Computed values

## Ti2WCo3Al3 [Amm2]
r2SCAN meta-GGA results
formation energy: -0.18 eV per atom

## Ga2TeSe4 [C2/m]
rVV10 results
volume: 27.2 Å³ per atom